PBEsol ΔSCF on r²SCAN+rVV10 geometries predicts that an N atom (bonded to H and 2 C, and to Hf of the surface; donating an H bond to O) of intact adsorbed HNEt2 on hydroxylated m-HfO₂(-111) with terminal and bridging OH coverages of 2.3 and 2.3 nm⁻² (adsorbate coverage of 0.76 per nm²) (remark: its lab check passed, but had no case like this) has a core-level N 1s binding energy (from the vacuum level of the adsorbate-free surface, calibrated to one measured line) of 404.37 eV.

HSE06 ΔSCF on r²SCAN+rVV10 geometries predicts that an N atom (in C2H6N; bonded to 2 C, and to Si of the surface) of reacted Ti(NMe2)4 (split into C6H18N3Ti (on N and Si) and C2H6N (on Si)) on clean (0001) surface of β-Si₃N₄ (adsorbate coverage of 0.67 per nm²) (remark: its lab check passed, but had no case like this; the surface is metastable, as it has a lower form; other products may be lower) has a core-level N 1s binding energy (from the vacuum level of the adsorbate-free surface, calibrated to one measured line) of 403.83 eV and a core-level N 1s binding-energy shift (relative to the substrate's own line) of 1.17 eV.

r²SCAN ΔSCF on r²SCAN+rVV10 geometries gives an N atom (bonded to 2 C, and to In of the surface) of intact adsorbed pyridine on bare bixbyite In2O3(111) (coverage 0.56 per nm²) a core-level N 1s binding energy (from the vacuum level of the adsorbate-free surface, calibrated to one measured line) of 405.11 eV.

PBEsol ΔSCF on r²SCAN+rVV10 geometries predicts that an N atom (bonded to 2 C and Sn; N-C 1.45 Å, N-Sn 2.07 Å) of intact adsorbed Sn(NMe2)4 on bare cubic TaN(100), distorted (coverage 0.65 per nm²) (remark: its lab check passed, but had no case like this; the thin slab distorts; the surface is metastable, as it has a lower form; the slab is probably too thin, so it may be 0.4 eV off; at best metastable, as a reacted form is lower; the hole is probably overscreened in this small cell; a charge-transfer final state, so the main line may lie higher) has a core-level N 1s binding energy (from the Fermi level, calibrated to one measured line) of 398.87 eV and a core-level N 1s binding-energy shift (relative to the substrate's own line) of 0.23 eV.

RPBE ΔSCF on r²SCAN+rVV10 geometries predicts that an N atom (in a molecule with no bond to the surface; bonded to 2 N) of intact adsorbed benzotriazole on H/Ru(0001) (1 ML, fcc hollow) (adsorbate coverage of 0.99 per nm²) (remark: its lab check passed, but had no case like this; a charge-transfer final state, so the main line may lie higher) has a core-level N 1s binding energy (from the Fermi level, calibrated to one measured line) of 399.54 eV.

PBEsol ΔSCF on r²SCAN+rVV10 geometries predicts that an N atom (bonded to C and W) of intact adsorbed W(NtBu)2(NMe2)2 on pristine C54 TiSi₂(001) (adsorbate coverage of 0.64 per nm²) (remark: its lab check passed, but had no case like this; the thin slab distorts; the surface is metastable, as it has a lower form; partly dissociated, with a bond stretched by over 18%; a bond of the surface opens) has a core-level N 1s binding energy (from the Fermi level, calibrated to one measured line) of 396.84 eV.

r²SCAN ΔSCF on r²SCAN+rVV10 geometries gives an N atom (in C11H24HfN3; bonded to 2 C and Hf; accepting an H bond from O; one of 2 alike) of reacted HfCp(NMe2)3 (turned into C11H24HfN3 (with H from the slab, on O)) on Ge(100)(2×1) with 0.5 ML OH and 0.5 ML H paired on each dimer, with OH confined to one side of the row (adsorbate coverage of 0.78 per nm²) (remark: its lab check passed, but had no case like this; other products may be lower) a core-level N 1s binding energy (from the vacuum level of the adsorbate-free surface, calibrated to one measured line) of 401.83 eV.

PBEsol ΔSCF on HSE06 geometries gives an added N atom (bonded to 2 Al at 1.86 to 1.91 Å, 1 Ga at 1.95 Å and 1 Zn at 1.99 Å; 1.3 Å into the amorphous Al2O3 from the interface) at an O vacancy with 2 N in place of 2 O beside it (charge +2; 1.2 Å into the amorphous Al2O3 from the interface) in a stack of a-Al₂O₃/a-InGaZn₄O₇ stack (remark: atoms' shifts narrowly missed their lab check; one small model of the interface; includes a wider rearrangement of the stack) a core-level N 1s binding energy (on a scale that puts the mean O 1s line of the amorphous Al2O3 at 531 eV, calibrated to one measured line of each element) of 397.36 eV.

r²SCAN ΔSCF on r²SCAN+rVV10 geometries predicts that a surface N atom (bonded to H, and to C of the adsorbate; 2.0 Å above the adsorbate-free surface's top heavy atom) beside reacted CO (turned into CH2NO (with NH2 from the slab, on Si)) on (101)-oriented α-cristobalite SiO₂ with 4.9 × 10¹⁴ surface NH₂ groups/cm² (adsorbate coverage of 0.61 per nm²) (remark: its lab check passed, but had no case like this; one of several forms of this termination; the surface is metastable, as it has a lower form; other products may be lower; less sure, as electrons probably drifted into a level that the hole pulls down) has a core-level N 1s binding energy (from the vacuum level of the adsorbate-free surface, calibrated to one measured line) of 402.98 eV.

PBEsol ΔSCF on r²SCAN+rVV10 geometries predicts that an N atom (bonded to 2 C and Si, and to Cu of the surface) of intact adsorbed SiMe3(NMe2) on uncovered (100) face of copper (adsorbate coverage of 0.99 per nm²) (remark: its lab check passed, but had no case like this; the hole is probably overscreened in this small cell) has a core-level N 1s binding energy (from the Fermi level, calibrated to one measured line) of 399.31 eV.

PBEsol ΔSCF on r²SCAN+rVV10 geometries gives an N atom (in C6H18N3Sn; bonded to 2 C and Sn) of the adsorbed product of the step Sn(NMe2)4 → Sn(NMe2)3* + NMe2* on bare wurtzite ZnO(10-10) surface (adsorbate coverage of 0.75 per nm²) (remark: its lab check passed, but had no case like this; the product may have lower forms) a core-level N 1s binding energy (from the vacuum level of the adsorbate-free surface, calibrated to one measured line) of 403.51 eV.

RPBE ΔSCF on r²SCAN+rVV10 geometries predicts that a surface N atom (bonded to 2 H and 3 Ti; donating an H bond to Cl; 0.2 Å above the adsorbate-free surface's top heavy atom) beside reacted HCl (split into Cl (with no bond to the surface) and H (on N)) on TiN(111) slab capped by a complete layer of NH in place of the next N plane (adsorbate coverage of 1.08 per nm²) (remark: its lab check passed, but had no case like this; an idealized termination; other products may be lower) has a core-level N 1s binding energy (from the Fermi level, calibrated to one measured line) of 397.61 eV and a core-level N 1s binding-energy shift (relative to the substrate's own line) of 0.40 eV.

PBEsol ΔSCF on r²SCAN+rVV10 geometries gives an N atom (in a molecule with no bond to the surface; bonded to 2 C and Si) of intact adsorbed SiH3(NiPr2) on uncovered (111) face of rhodium (adsorbate coverage of 1.01 per nm²) (remark: its lab check passed, but had no case like this; at best metastable, as a reacted form is lower; the hole is probably overscreened in this small cell) a core-level N 1s binding energy (from the Fermi level, calibrated to one measured line) of 397.92 eV.

PBEsol ΔSCF on r²SCAN+rVV10 geometries gives a surface N atom (bonded to 2 H and Ga, and to Ga of the adsorbate; donating an H bond to N; level with the adsorbate-free surface's top heavy atom) beside the adsorbed product of the step N-H* + GaMe3 → N-GaMe2* + CH4 on GaN(10-10) with one NH₂ on each surface Ga atom and one H on each surface N atom (adsorbate coverage of 1.01 per nm²) (remark: its lab check passed, but had no case like this; the product may have lower forms) a core-level N 1s binding energy (from the vacuum level of the adsorbate-free surface, calibrated to one measured line) of 402.75 eV and a core-level N 1s binding-energy shift (relative to the substrate's own line) of 1.51 eV.

r²SCAN ΔSCF on r²SCAN+rVV10 geometries predicts that an N atom (bonded to H and 2 C, and to Ti of the surface) of intact adsorbed HNMe2 on pristine anatase TiO₂(101) (adsorbate coverage of 0.86 per nm²) has a core-level N 1s binding energy (from the vacuum level of the adsorbate-free surface, calibrated to one measured line) of 405.41 eV.

PBEsol ΔSCF on HSE06 geometries predicts that an added N atom (bonded to 3 Si at 1.77 to 1.78 Å; 0.9 Å into the 4H-SiC from the interface at the C face (000-1) of 4H-SiC) at a C dangling bond (backed by three Si) with N in place of the C (charge 0; 0.9 Å into the 4H-SiC from the interface at the C face (000-1) of 4H-SiC) in a stack of SiO₂ on 4H-SiC(0001) and (000-1) (remark: atoms' shifts narrowly missed their lab check; one small model of the interface) has a core-level N 1s binding energy (from the valence band maximum of 4H-SiC, calibrated to one measured line) of 396.73 eV.

r²SCAN ΔSCF on r²SCAN+rVV10 geometries gives an N atom (in C9H24HfN3; bonded to 2 C and Hf) of reacted Hf(NEtMe)4 (split into C9H24HfN3 (on Al and N) and C3H8N (on Al)) on pristine AlN(10-10) (adsorbate coverage of 0.59 per nm²) (remark: its lab check passed, but had no case like this; other products may be lower) a core-level N 1s binding energy (from the vacuum level of the adsorbate-free surface, calibrated to one measured line) of 402.89 eV, a core-level N 1s binding-energy shift (relative to the substrate's own line) of 1.78 eV, an initial-state part of the N 1s shift (relative to the substrate's own line) of 1.41 eV and a final-state (screening) part of the N 1s shift (relative to the substrate's own line) of 0.37 eV.

r²SCAN ΔSCF on r²SCAN+rVV10 geometries gives an N atom (bonded to 2 C and Zr, and to Zr of the surface; one of 2 alike) of intact adsorbed Zr(NEtMe)4 on hydroxylated monoclinic ZrO2(-111), with 4.5 bridging OH per nm² (coverage 0.75 per nm²) (remark: its lab check passed, but had no case like this; a bond of the surface opens) a core-level N 1s binding energy (from the vacuum level of the adsorbate-free surface, calibrated to one measured line) of 402.19 eV.

PBEsol ΔSCF on HSE06 geometries predicts that an added N atom (bonded to 1 Ga at 1.87 Å, 2 Zn at 1.97 to 2.04 Å and 1 Hf at 2.08 Å; 0.9 Å into the amorphous InGaZn4O7 from the interface) at an O vacancy with added N (charge -1; 0.9 Å into the amorphous InGaZn4O7 from the interface) in a stack of a-HfO₂/a-InGaZn₄O₇ stack (remark: atoms' shifts narrowly missed their lab check; one small model of the interface) has a core-level N 1s binding energy (from the valence band maximum of amorphous InGaZn4O7, calibrated to one measured line) of 394.83 eV.